First-principles data

Crystal & Case & Functional & Remark & Result \\
\hline
GaN(0001) with a mixed termination of 75% Ga–NH$_{2}$ and 25% Ga–NH$_{3}$ & etch step *Ga + *NH2 + HF(g) + H2O(g) → *Ga-F + H2O(g) + NH3(g) (HF turning NH2 into NH3, with H2O as the proton's relay), 1.05 nm² cell & rev-vdW-DF2//r²SCAN+rVV10 & not checked against measurements; includes a rearrangement after desorption; the polar slab has an unscreened field & desorption energy of the two gaseous products together -1.27 eV \\
β-Ga$_{2}$O$_{3}$(010) covered by 5.8 terminal OH and 5.8 bridging OH groups per nm² & etch step *Ga + *OH + HF(g) + NH3(g) → *Ga-F + H2O(g) + NH3(g) (HF turning OH into H2O, with NH3 as the proton's relay), 1.37 nm² cell & HSE06-D3(BJ)//r²SCAN+rVV10 & not checked against measurements; a better way to the gas may need less & desorption energy E$_{des}$ of both gas-phase products 2.03 eV \\